Formula  Case  Functional  Binding energy from the valence band top [eV]  Binding energy shift [eV]  Initial state part of the shift [eV]  Screening part of the shift [eV]
cubic perovskite barium zirconium oxide  Zr(3d) photoemission peak, reference: zirconium, in space group 194  r2SCAN  179.17  0.37  -1.86  2.23